compound	system	method	remark	shortest In–C bond length [Å]	distance from In to its farthest bonded C neighbor [Å]	In(adsorbate)-N(surface) bond distance [Å]	height h above the top non-H atom of the adsorbate-free slab [Å]
bare (0001) face of beta-Si₃N₄	In atom (bonded to 2 C, and to N of the surface) of intact adsorbed InMe3, 0.67 nm⁻² coverage	r²SCAN+rVV10	the surface is metastable, as it has a lower form; partly dissociated, with a bond stretched by over 18%; at best metastable, as a reacted form is lower	2.13	2.16	2.22	1.9